{"compound": "Ca-Hf co-doped h-BN-like Al₀.₇₅Sc₀.₂₅N (8.33% Ca, 8.33% Hf of cation sites), constrained to be planar", "system": "stress-free, one quasi-random Al28Sc12Hf4Ca4N48 cell", "method": "PBEsol", "remark": "not checked against measurements", "ΔE vs. wurtzite (B4) [meV per formula unit]": 43.9}
{"compound": "Mg-Si co-doped h-BN-like Al₀.₆₇Sc₀.₃₃N (4.17% Mg, 4.17% Si of cation sites), constrained to be planar", "system": "stress-free, one quasi-random Al28Sc16Si2Mg2N48 cell", "method": "HSE06 on r2SCAN+rVV10 geometries", "remark": "not checked against measurements", "ΔE vs. wurtzite (B4) [meV per formula unit]": 73.0}
{"compound": "Be-Sn co-doped h-BN-like AlN (12.5% Be, 12.5% Sn of cation sites), constrained to be planar", "system": "stress-free, one quasi-random Al36Be6Sn6N48 cell", "method": "LDA", "remark": "not checked against measurements", "ΔE vs. wurtzite (B4) [meV per formula unit]": 250.4}